Simulation summary

According to vdW-DF2, NEt3 adsorbed on TiN(111), with a full layer of O in the places of the next N (adsorbed without dissociation, 1.08/nm²) (remark: an idealized termination; a bond of the surface opens) has a shortest N-Ti bond length between adsorbate and surface of 2.20 Å.